Calculations on the reaction 1/2 H2(g) → H(surface) on Si(100)-p(2×2) + 3.4 H/nm², adsorbed on the bare buckled-dimer surface (lateral cell area of 1.18 nm²) with HSE06//r²SCAN+rVV10 (remark: r2SCAN+rVV10 missed its lab check on metals) yield an avg. reaction energy, zero to current coverage of -1.07 eV and a mean ΔE_rxn from 1.7 nm⁻² up to this coverage of -1.09 eV.
With r2SCAN, we obtain for an O atom (bonded to 3 Ga; 3.03 Å from the defect) at an O vacancy (charge 0; the missing O was bonded to 1 In and 2 Ga; nearest metals Ga at 1.6 Å, Ga at 1.7 Å, In at 2.2 Å, In at 3.3 Å and Ga at 3.5 Å) in amorphous indium-gallium oxide (1:2 In:Ga) (remark: not checked against measurements; a learned potential made the glass; with the core hole its sign may differ) an O 1s binding energy shift in the initial-state approximation, relative to the O mean in the pristine film of 0.58 eV and a change in the atom's initial-state O 1s binding energy on introducing the defect of -0.06 eV.
Calculations on the reaction O-Hf(OEt)3* → O-Hf(OH)(OEt)2* + CH2=CH2 (alkene elimination; following O-H* + Hf(OEt)4 → O-Hf(OEt)3* + EtOH; the grafted Hf is bonded to one O and one OH of the surface) on OH-terminated α-cristobalite SiO2(101), 4.9 single SiOH/nm² (1.63 nm² slab cell) with r²SCAN+rVV10 (remark: not checked against measurements) yield a ΔE to the non-interacting products (reaction energy) of 0.95 eV, a ΔE_rxn (separated products, best site found) of 0.87 eV, a reaction energy to the adsorbed products, before desorption of 0.62 eV and a desorption energy of the volatile product of 0.32 eV.
Calculations on CH2N* → HCN* + H* on N/Ti-terminated TiN(100) with RPBE//rev-vdW-DF2 (remark: the top lies below the separated reactants or products) yield an energy barrier for the surface reaction from the adsorbed initial state of 1.03 eV.
Calculations on the cleavage of the Si-N bond in Si(NH2)2F-NHSiH3 (a Si3N4 model cluster) by aqueous F⁻ (2 extra explicit H2O, [etchant] = 1 M, associative pathway) with ωB97M-V/C-PCM//B3LYP-D4 (remark: this method missed its lab check; ωB97M-V's Si-N barriers are far below those from measured etch rates) yield a maximum Gibbs energy rise from the reactants or any on- or off-path minimum to a later transition state at 25 °C of 67.4 kJ/mol and a decadic logarithm of the Eyring–Polanyi rate per bond in s⁻¹ at 25 °C with etchant at 1 mol dm⁻³ of 1.0.
With HSE06, we obtain for an Al substitutional on Hf in ferroelectric orthorhombic hafnium oxide (charge +1, spin 1, about C1 symmetry, nucleus: O with 3 Hf at 2.04 to 2.12 Å, 2.65 Å from the atom with the most spin) (remark: a lower, rearranged state exists; the electron may be partly the host's own) a ¹⁷O hyperfine coupling (Axx + Ayy + Azz)/3 of -1.82 MHz, an anisotropic part b of the ¹⁷O hyperfine interaction (A∥ = a_iso + 2b) of -2.85 MHz, a ¹⁷O quadrupolar coupling constant CQ of 1.18 MHz, an asymmetry of the EFG tensor of 0.60, a spin-up minus spin-down electron count in the atom's Voronoi cell of 0.029 electrons and a s-projected spin magnetization within the atom's PAW sphere of 0.001 electrons.
Calculations on bare W(110) following oxygen adsorption, 21.2 × 10¹⁴ cm⁻² O added (lateral cell area of 0.85 nm²) with r²SCAN+rVV10 (remark: a rebuilt layer, which a real surface needn't reach; from a provisional projection; this coverage is unstable against its neighbours, or a lower structure was missed) yield a baseline mean ICOHP per surviving W–W back bond, prior to modification, surface W that goes on to bond 3 added O of -2.60 eV and a final-state average ICOHP of the unbroken back bonds to W of surface W atoms having 3 added O neighbors of -2.14 eV.
With ωB97M(2)//PBE0-D3(BJ), we obtain for the gas-phase reaction SiMe3(OEt) + NH3 → SiMe3(NH2) + EtOH (remark: not checked against measurements; the barrier from the reactants' complex may be much higher) an enthalpy of activation, ΔH‡, at T = 298 K for a single step, with separated reactants as the zero of enthalpy of 146.6 kJ/mol.